Computed values

TASK run on B substituting for Si together with added H near the amorphous SiO2/amorphous InGaZnO4 interface (structural model 2), 3.0 Å into the a-SiO2 from interface 1 (remark: one site in one model; one charge is only metastable; the same calculation in HSE06 missed its lab check) finished: (+1/0) charge transition level above the VBM of amorphous InGaZnO4 = -2.38 eV
HSE06 run on an O vacancy with added N near the interface of amorphous Al2O3 on amorphous InGaZnO4, 5.1 Å into the amorphous Al2O3 from interface 2 (remark: one site in one model; includes a wider rearrangement of the stack; an unsure charge correction; this method missed its lab check) finished: (+4/+2) charge transition level above the VBM of amorphous InGaZnO4 = 1.79 eV